Calculated properties

1. [Ni(H2O)6]^2+ + N2H4 <=> [Ni(N2H4)(H2O)5]^2+ + H2O (aqueous), ligand, in any protonation state: hydrazine: ωB97M-V/C-PCM//B3LYP-D4 with no outer waters (remark: the same calculation in ωB97M-V/SMD missed its lab check) log K for binding at 25 °C 6.5
2. HPO4²⁻ binding to [Co(H2O)6]³⁺ in water to give [Co(HPO4)(H2O)5]⁺ with release of H2O, ligand, in any protonation state: phosphate: ωB97M-V/SMD//B3LYP-D4 with 12 explicit outer waters (remark: this method missed its lab check; the method's mean absolute error on like measurements is 1.8 log units) log K for binding at 25 °C 9.2, standard Gibbs free energy of reaction at 25 °C -52.4 kJ/mol
3. the aqueous equilibrium [Co(H2O)6]²⁺ + C6H4NO2⁻ ⇌ [Co(C6H4NO2)(H2O)4]⁺ + 2 H2O, ligand, in any protonation state: picolinate: ωB97M-V/C-PCM//B3LYP-D4 with no outer waters (remark: the same calculation in ωB97M-V/SMD missed its lab check) log K for binding at 25 °C 17.1
4. [Zn(H2O)6]²⁺ + I⁻ = [ZnI(H2O)5]⁺ + H2O in aqueous solution: ωB97M-V/C-PCM//B3LYP-D4 with no outer waters (remark: the same calculation in ωB97M-V/SMD missed its lab check) log K for binding at 25 °C 3.1
5. the aqueous equilibrium [Fe(H2O)6]³⁺ + CH2N5⁻ ⇌ [Fe(CH3N5)(OH)(H2O)4]²⁺ + H2O, ligand, in any protonation state: 5-aminotetrazolate: ωB97M-V/SMD//B3LYP-D4 with no outer waters (remark: this method missed its lab check; the method's mean absolute error on like measurements is 8.1 log units) log K for binding at 25 °C 17.6, standard Gibbs free energy of reaction at 25 °C -100.6 kJ/mol
6. aqueous complexation reaction [Cr(H2O)6]³⁺ + C3H3N2⁻ = [Cr(C3H4N2)(OH)(H2O)4]²⁺ + H2O, ligand, in any protonation state: pyrazole: r2SCAN-D4/SMD//B3LYP-D4 with 12 explicit outer waters (remark: the same calculation in ωB97M-V/SMD missed its lab check; the method's mean absolute error on like measurements is 1.9 log units) log K for binding at 25 °C 14.4
7. aqueous equilibrium [Co(HO2)2(H2O)3] + HO2⁻ ⇌ [Co(HO2)3(H2O)3]⁻, ligand, in any protonation state: peroxide: ωB97M-V/C-PCM//B3LYP-D4 with no outer waters (remark: the same calculation in ωB97M-V/SMD missed its lab check) log K for binding at 25 °C 9.6
8. aqueous complexation reaction [Al(H2O)6]³⁺ + C5H7O2⁻ = [Al(C5H7O2)(H2O)4]²⁺ + 2 H2O, ligand, in any protonation state: acetylacetonate: ωB97M-V/SMD//B3LYP-D4 with 12 explicit outer waters (remark: this method missed its lab check; the method's mean absolute error on like measurements is 1.8 log units) log K for binding at 25 °C 14.0, standard Gibbs free energy of reaction at 25 °C -80.0 kJ/mol
9. formation of dissolved [Ni(SO3)(H2O)5] from [Ni(H2O)6]²⁺ and SO3²⁻ in water with release of H2O, ligand, in any protonation state: sulfite: PBE0-D3(BJ)/SMD//B3LYP-D4 with 12 explicit outer waters (remark: the same calculation in ωB97M-V/SMD missed its lab check; the method's mean absolute error on like measurements is 2.2 log units) log K for binding at 25 °C 8.2
10. aqueous equilibrium [TeF5]⁻ + F⁻ ⇌ [TeF6]²⁻: ωB97M-V/C-PCM//B3LYP-D4 with no outer waters (remark: the same calculation in ωB97M-V/SMD missed its lab check) log K for binding at 25 °C -3.1
11. aqueous complexation of [Ga(H2O)6]³⁺ with the dianion C4H5NO4²⁻ yielding [Ga(C4H5NO4)(H2O)3]⁺ plus 3 H2O, ligand, in any protonation state: L-aspartate: ωB97M-V/SMD//B3LYP-D4 with no outer waters (remark: this method missed its lab check; the method's mean absolute error on like measurements is 8.1 log units) log K for binding at 25 °C 33.8, standard Gibbs free energy of reaction at 25 °C -192.7 kJ/mol
12. aqueous complexation reaction [In(H2O)6]³⁺ + C2H4NO2⁻ = [In(C2H4NO2)(H2O)4]²⁺ + 2 H2O, ligand, in any protonation state: glycinate: ωB97M-V/SMD//B3LYP-D4 with no outer waters (remark: this method missed its lab check; the method's mean absolute error on like measurements is 8.1 log units) log K for binding at 25 °C 19.6, standard Gibbs free energy of reaction at 25 °C -112.1 kJ/mol
13. [Ga(NH3)5(H2O)]³⁺(aq) + NH3(aq) ⇌ [Ga(NH3)6]³⁺(aq) + H2O: ωB97M-V/SMD//B3LYP-D4 with 12 explicit outer waters plus a DLPNO-CCSD(T) correction found without them (remark: the same calculation in ωB97M-V/SMD missed its lab check; the method's mean absolute error on like measurements is 2.3 log units) log K for binding at 25 °C 3.1
14. aqueous equilibrium [In(H2O)6]³⁺ + C10H12N2O8⁴⁻ ⇌ [In(C10H12N2O8)(H2O)2]⁻ + 4 H2O, ligand, in any protonation state: ethylenediaminetetraacetate: PBE0-D3(BJ)/SMD//B3LYP-D4 with no outer waters (remark: the same calculation in ωB97M-V/SMD missed its lab check; the method's mean absolute error on like measurements is 8.8 log units) log K for binding at 25 °C 60.0
15. aqueous equilibrium [In(HO2)(H2O)5]²⁺ + HO2⁻ ⇌ [In(HO2)2(H2O)5]⁺, ligand, in any protonation state: peroxide: DLPNO-CCSD(T)/CBS//B3LYP-D4 plus ωB97M-V/SMD solvation with no outer waters (remark: the same calculation in ωB97M-V/SMD missed its lab check; the method's mean absolute error on like measurements is 9.5 log units) log K for binding at 25 °C 12.5
16. addition of one CHN4⁻ ligand to [Cu(H2O)4]⁺ in water to form neutral [Cu(CHN4)(H2O)2] with loss of 2 H2O, ligand, in any protonation state: tetrazolate: ωB97M-V/SMD//B3LYP-D4 with 12 explicit outer waters plus a DLPNO-CCSD(T) correction found without them (remark: the same calculation in ωB97M-V/SMD missed its lab check; the method's mean absolute error on like measurements is 2.3 log units) log K for binding at 25 °C 7.3
17. displacement of H2O from [CoF4(H2O)2]⁻ by F⁻ to form [CoF5(H2O)]²⁻ in water: r2SCAN-D4/SMD//B3LYP-D4 with no outer waters (remark: the same calculation in ωB97M-V/SMD missed its lab check; the method's mean absolute error on like measurements is 8.8 log units; a species may have a lower form) log K for binding at 25 °C 8.7
18. the aqueous equilibrium [VOF4]²⁻ + F⁻ ⇌ [VOF5]³⁻: ωB97M-V/C-PCM//B3LYP-D4 with no outer waters (remark: the same calculation in ωB97M-V/SMD missed its lab check) log K for binding at 25 °C -3.9
19. binding of F⁻ to [RuF3(H2O)3] in water to give [RuF4(H2O)2]⁻ and H2O: ωB97M-V/C-PCM//B3LYP-D4 with no outer waters (remark: the same calculation in ωB97M-V/SMD missed its lab check) log K for binding at 25 °C 14.2
20. the aqueous equilibrium [In(C3H2O4)(H2O)4]⁺ + C3H2O4²⁻ ⇌ [In(C3H2O4)2(H2O)2]⁻ + 2 H2O, ligand, in any protonation state: malonate: ωB97M-V/SMD//B3LYP-D4 with no outer waters (remark: this method missed its lab check; the method's mean absolute error on like measurements is 8.1 log units; a structure keeps a stray imaginary mode) log K for binding at 25 °C 17.9, standard Gibbs free energy of reaction at 25 °C -102.2 kJ/mol
21. [Pt(NH3)2(H2O)2]^2+ + NH3 <=> [Pt(NH3)3(H2O)]^2+ + H2O (aqueous): LC-ωPBE-D3(BJ)/SMD//B3LYP-D4 with no outer waters (remark: the same calculation in ωB97M-V/SMD missed its lab check; the method's mean absolute error on like measurements is 8.8 log units) log K for binding at 25 °C 14.5
22. aqueous complexation reaction [Au(H2O)4]³⁺ + NO3⁻ = [Au(NO3)(H2O)3]²⁺ + H2O, ligand, in any protonation state: nitrate: PBE0-D3(BJ)/SMD//B3LYP-D4 with no outer waters (remark: the same calculation in ωB97M-V/SMD missed its lab check; the method's mean absolute error on like measurements is 8.8 log units) log K for binding at 25 °C 11.4
23. substitution of F⁻ for H2O in [AlF2(H2O)4]⁺ to form [AlF3(H2O)3] in aqueous solution: ωB97M-V/SMD//B3LYP-D4 with 12 explicit outer waters plus a DLPNO-CCSD(T) correction found without them (remark: the same calculation in ωB97M-V/SMD missed its lab check; the method's mean absolute error on like measurements is 2.3 log units) log K for binding at 25 °C 6.1
24. the aqueous equilibrium [Cu(H2O)6]²⁺ + CH3S⁻ ⇌ [Cu(CH3S)(H2O)4]⁺ + 2 H2O, ligand, in any protonation state: methanethiolate: r2SCAN-D4/SMD//B3LYP-D4 with 12 explicit outer waters (remark: the same calculation in ωB97M-V/SMD missed its lab check; the method's mean absolute error on like measurements is 1.9 log units; a structure keeps a stray imaginary mode) log K for binding at 25 °C 12.3
25. [Fe(H2O)6]³⁺(aq) + CH4N2O(aq) ⇌ [Fe(CH4N2O)(H2O)5]³⁺(aq) + H2O, ligand, in any protonation state: urea: ωB97M-V/SMD//B3LYP-D4 with 12 explicit outer waters (remark: this method missed its lab check; the method's mean absolute error on like measurements is 1.8 log units) log K for binding at 25 °C 3.2, standard Gibbs free energy of reaction at 25 °C -18.0 kJ/mol
26. reaction [Ni(H2O)6]²⁺ + CN⁻ ⇌ [Ni(CN)(H2O)5]⁺ + H2O in aqueous solution, ligand, in any protonation state: cyanide: ωB97M-V/C-PCM//B3LYP-D4 with no outer waters (remark: the same calculation in ωB97M-V/SMD missed its lab check) log K for binding at 25 °C 12.8
27. reaction [Zn(H2O)6]²⁺ + C2H6O2 ⇌ [Zn(C2H6O2)(H2O)4]²⁺ + 2 H2O in aqueous solution, ligand, in any protonation state: ethylene glycol: LC-ωPBE-D3(BJ)/SMD//B3LYP-D4 with no outer waters (remark: the same calculation in ωB97M-V/SMD missed its lab check; the method's mean absolute error on like measurements is 8.8 log units) log K for binding at 25 °C 1.3
28. [Ni(H2O)6]^2+ + NH3 <=> [Ni(NH3)(H2O)5]^2+ + H2O (aqueous): PBE0-D3(BJ)/SMD//B3LYP-D4 with no outer waters (remark: the same calculation in ωB97M-V/SMD missed its lab check; the method's mean absolute error on like measurements is 8.8 log units) log K for binding at 25 °C 7.5
29. reaction [Mn(H2O)6]²⁺ + C2H8N2 ⇌ [Mn(C2H8N2)(H2O)4]²⁺ + 2 H2O in aqueous solution, ligand, in any protonation state: ethylenediamine: LC-ωPBE-D3(BJ)/SMD//B3LYP-D4 with no outer waters (remark: the same calculation in ωB97M-V/SMD missed its lab check; the method's mean absolute error on like measurements is 8.8 log units) log K for binding at 25 °C 10.9
30. C2O4²⁻ binding to [Y(H2O)8]³⁺ in water to give [Y(C2O4)(H2O)7]⁺ with release of H2O, ligand, in any protonation state: oxalate: r2SCAN-D4/SMD//B3LYP-D4 with 12 explicit outer waters (remark: the same calculation in ωB97M-V/SMD missed its lab check; the method's mean absolute error on like measurements is 1.9 log units) log K for binding at 25 °C 8.3
31. [Ga(NH3)2(H2O)4]³⁺(aq) + NH3(aq) ⇌ [Ga(NH3)3(H2O)3]³⁺(aq) + H2O: ωB97M-V/SMD//B3LYP-D4 with no outer waters (remark: this method missed its lab check; the method's mean absolute error on like measurements is 8.1 log units) log K for binding at 25 °C 6.1, standard Gibbs free energy of reaction at 25 °C -34.6 kJ/mol
32. the aqueous equilibrium [Ni(H2O)6]²⁺ + NCS⁻ ⇌ [Ni(NCS)(H2O)5]⁺ + H2O, ligand, in any protonation state: thiocyanate: r2SCAN-D4/SMD//B3LYP-D4 with 12 explicit outer waters (remark: the same calculation in ωB97M-V/SMD missed its lab check; the method's mean absolute error on like measurements is 1.9 log units) log K for binding at 25 °C 4.5